Calculated properties

amorphous InGaZnO4, O atom (neighbours Zn at 1.91 Å (which has 4 O), Zn at 2.06 Å (5 O), In at 2.15 Å (5 O), In at 2.35 Å (6 O); 1.79 Å from the defect) at an O vacancy (charge +2; the missing O was bonded to 1 In, 1 Ga and 1 Zn; nearest metals In at 2.1 Å, Ga at 2.3 Å, Zn at 2.4 Å, In at 3.0 Å and In at 3.4 Å)
functional: LAK ΔSCF on r²SCAN geometries
remark: not checked against measurements; a learned potential made the glass; without the cell's charged background, about 0.2 eV higher per unit of positive charge
O 1s XPS binding energy shift vs. the mean over O atoms in the defect-free film: 0.38 eV